Simulation summary

When tetragonal BaRe2Os2B4 (P-4) is calculated with Meep, on r²SCAN, the contrast for dense lines and spaces on the mask is 96.2 % and the mask's best-focus shift between two pitches is 6.1 nm.